Computed values

Formula, Symmetry, System, Method, "Nearest-neighbour Ru–Al distance, charge state +2 [Å]", "Nearest-neighbour Ru–Al distance, charge state +1 [Å]", "Nearest-neighbour Ru–Al distance, charge state 0 [Å]", "Nearest-neighbour Ru–P distance, charge state -1 [Å]"
ordered In₀.₂₅Al₀.₇₅P, "P-43m, cubic", "ruthenium interstitial, atomically ordered alloy", DFT-r2SCAN, 2.54, 2.50, 2.47, 2.47